HSE06-D3(BJ)//r2SCAN+rVV10 gives the reaction CoCl2(CO)2* + 2 H* (on O) → Co vacancy holding 2 H + CoCl2(CO)2(g) at a top Co atom (originally bonded to 5 O) on bare (100) facet of CoO (A = 1.42 nm² per surface cell) (remark: not checked against measurements; a state is an ion pair, not a neutral adsorbed molecule; a state may be metastable; a structure isn't fully relaxed; another spin state is close in energy; its electronic state is in doubt) a desorption energy of the etching product of 1.61 eV. GGA-PBEsol predicts that diffusion of C along the Σ11 (113)[1-10] symmetric tilt GB in fcc Cu (remark: the same calculation in r2SCAN missed its lab check) has an Em of interstitial C along [1-10] of 1.43 eV and an Em of interstitial C along [33-2] of 1.49 eV. HSE predicts that the Ti(Si)–F(i) pair in 4H-silicon carbide [No. 186] (charge-state-specific ground-state geometry) (remark: not checked against measurements) has a defect relaxation volume in charge state -1 at EF = E_VBM of 13.9 Å3, a defect relaxation volume in charge state -1 at EF = E_CBM of 13.5 Å3, a gradient of formation energy against tensile biaxial strain, (001) plane, charge -1, p-type limit (EF at VBM) of -335 meV/%, a dE_f/dε for uniaxial stress ∥ [100] (ε > 0 in tension, q = -1, EF = E_VBM, min. over orientations) of -136 meV/% and a max. dE_f/dε over orientations (uniaxial stress ∥ [100], tensile ε > 0, q = -1, EF = E_VBM) of -126 meV/%. r2SCAN ΔSCF gives an In atom (with a share of the trapped electrons; neighbours O at 2.09, 2.14, 2.21 and 2.22 Å; nearest metal In at 3.16 Å; 4.34 Å from the defect) at interstitial H (charge -1; as a hydroxyl; nearest metals In at 2.5 Å, In at 2.7 Å, In at 2.8 Å, In at 2.9 Å and In at 2.9 Å) in In2O3 (amorphous) (remark: not checked against measurements; a learned potential made the glass; it may ionize in a larger cell; metals trap two of the electrons, and in HSE06 such forms are almost never as stable as charge +1; includes a lasting rearrangement of the glass; without the cell's charged background, about 0.2 eV higher per unit of positive charge) an In 3d core-level shift (CLS) from the mean In binding energy in the pristine film of -0.32 eV. r2SCAN with a full core hole predicts that an O atom (neighbours Ga at 1.82 Å (which has 4 O), Zn at 1.97 Å (4 O), In at 2.11 Å (5 O)) in non-crystalline In–Ga–Zn oxide with [In]:[Ga]:[Zn] = 3:1:1 (defect-free, melt-quenched sample 7, broadened by 1 eV, energy scale aligned to the experimental peak of ZnO) (remark: such values missed their lab check; a learned potential made the glass) has an onset energy of the oxygen K-edge NEXAFS spectrum at the 0.25 Mb level of 532.02 eV, an E_centroid (O K-edge XAS, 528–548 eV) of 538.41 eV, an E_peak (O K-edge XAS, peak 1 of 3) of 534.4 eV, an absorption peak position E_peak at the O K edge (peak 2 of 3) of 536.2 eV and an O K-edge XANES peak position (peak 3 of 3) of 541.3 eV. RPBE ΔSCF on r2SCAN+rVV10 geometries predicts that an N atom (bonded to 2 C and Zr) of intact adsorbed ZrCp(NMe2)3 on pristine Al(111) (surface coverage 0.91 nm⁻²) (remark: its lab check passed, but had no case like this; partly dissociated, with a bond stretched by over 18%; the hole is probably overscreened in this small cell; a charge-transfer final state, so the main line may lie higher) has a N 1s binding energy (referenced to the Fermi level, calibrated to one measured line) of 398.30 eV. ωB97M-V//ωB97X-D3(BJ) predicts that the gas-phase silylation V(N(CH3)2)4 + SiH4 → V(N(CH3)2)3(SiH3) + HN(CH3)2 (remark: not checked against measurements) has a ΔH‡(298 K) relative to separated reactants on the doublet surface of 135.5 kJ/mol. ωB97M-V/SMD//B3LYP-D4 predicts that the aqueous cleavage of the Si-H bond of SiH(SiH3)F-H (a cluster model of silicon) by F⁻ (3 further explicit waters, etchant at 1 mol/L, associative path) (remark: this method missed its lab check; no saddle was found, so a constrained structure stands in for it) has a ΔE_elec of TS1 (Si-F formation) vs. separated reactants of -23.7 kJ/mol.